Compound  System  Theory  Bond length F-Hf (the shortest at the defect) [Å]
zircon-type hafnium(IV) silicate  pair made of an oxygen monovacancy and a substitutional fluorine impurity at the oxygen site, defect charge +3, C1 point symmetry  PBEsol at r2SCAN's lattice  2.081